DFT results

Formula & Space group & Case & Functional & Remark & Maximum zone-center phonon frequency (no LO-TO splitting) [cm^-1] \\
\hline
Zn$_3$TeN$_4$ & I$\bar{4}$2m & - & PET-OMat-S (machine-learned potential) & without LO-TO splitting & 644 \\
Sn$_2$VTa & I4mm & at 1 GPa & r2SCAN meta-GGA & without LO-TO splitting & 226 \\
In$_2$Ag$_3$Pd$_3$Pt$_3$Si & Cmm2 & - & DFT (PBEsol) & without LO-TO splitting & 310 \\
Pt$_3$Ca$_2$Sb & R$\bar{3}$m & - & MACE-MPA-0 (machine-learned potential) & without LO-TO splitting & 206 \\
ordered Hg$_{0.75}$Zn$_{0.25}$S$_{0.75}$Se$_{0.25}$ & P3m1 & - & Stillinger-Weber (force field) & without LO-TO splitting & 440 \\
TlScLi$_2$S$_2$Se$_2$ & P1 & -1.5% uniaxial strain along [010] & r2SCAN meta-GGA & without LO-TO splitting & 358 \\
Sn$_4$Au$_3$ & C2/m & - & WC & without LO-TO splitting & 155 \\
Sr3Lu2O5Te & P4/mmm & - & DFT (PBEsol) & without LO-TO splitting & 706 \\